First-principles data

complex of a Ga vacancy and 3 added H near the a-SiO$_{2}$/a-InGaZnO$_{4}$ interface, 2.6 Å into the amorphous InGaZnO4 from interface 1 / HSE06 (remark: one site in one model; a metastable level; the glass itself may hold the carrier; the passivant doesn't stay bonded at the defect; includes a wider rearrangement of the stack; an unsure charge correction; this method missed its lab check) / defect level (+4/+2) above E$_{V}$ of a-InGaZnO$_{4}$: 0.62 eV